DFT results

At the the free ion's multiplets level, Ba3Tm2O6 (space group R-3c) shows an effective magnetic moment of the free f ion at 300 K of 7.6 μB.

At the the free ion's multiplets level, SmCd2Ga2 (space group Imma) shows an effective magnetic moment of the free f ion at 300 K of 1.6 μB.

According to the free ion's multiplets, YbBr3 (space group R-3) has an effective magnetic moment of the free f ion at 300 K of 4.5 μB.

According to the free ion's multiplets, EuOI (space group P4/nmm) has an effective magnetic moment of the free f ion at 300 K of 3.1 μB.

At the the free ion's multiplets level, SmRuSi (space group P4/nmm) shows an effective magnetic moment of the free f ion at 300 K of 1.6 μB.

According to the free ion's multiplets, EuRh2Sb (space group Cmcm) has an effective magnetic moment of the free f ion at 300 K of 3.1 μB.

According to the free ion's multiplets, Sr2Eu2Sb2O (space group I4/mmm) has an effective magnetic moment of the free f ion at 300 K of 7.9 μB.

According to the free ion's multiplets, Eu2O2(SO4) (space group I-42m) has an effective magnetic moment of the free f ion at 300 K of 3.1 μB.